Calculated properties

We ran r2SCAN on a Si dangling bond (backed by three N) with Al in place of the Si near the interface of SiO2 on Si3N4 (2.0 Å into the amorphous Si3N4 from interface 1) (remark: one site in one model; one charge is only metastable; the glass itself may hold the carrier; includes a wider rearrangement of the stack; involves a charge at which the stack's own anions bond to each other; the same calculation in HSE06 missed its lab check) and found that its Fermi level above the amorphous Si3N4 VBM at which charge states +2 and 0 have equal formation energy is -0.07 eV.